First-principles data

[one-shot HSE06 on r2SCAN+rVV10 orbitals and geometries] polar o-phase (Pca21) Hf0.5Zr0.5O2 (011) film with 8 layers of metal ions and vacuum on both sides, polar axis c, Hf and Zr in alternate planes, with 1 × (O replaced by NH) on each face per 37 Å² cell (remark: not checked against measurements): bulk energy difference ΔE, parent phase minus monoclinic (P21/c) phase = 66.1 meV per cation